DFT results

## Si₃GeS₈ in I4̄2m, #121
r2SCAN+D3(BJ) results
computed band gap: 1.6 eV

## (100) RbCuFCl₂ surface in I4/mcm, #140, 3.6-Å-thick slab
DFT (LDA) results
vacuum work function: 6.3 eV

## Ca₂Pd₂Cu, (100)-oriented film, slab thickness of about 7 Å, indexed in the ordered cell, Ca atoms nearest the surface replaced with Mg
hybrid DFT (HSE06) results
vacuum work function: 4.0 eV

## Bi₂Sb₂Se₃Te₃, neutral antimony on the tellurium site (6-fold site) in a sheet, supercell of 20 atoms
DFT-PBEsol results
remark: doubtful
cell spin magnetic moment: 0.326 Bohr magnetons
highest spin moment of any atom: 0.054 Bohr magnetons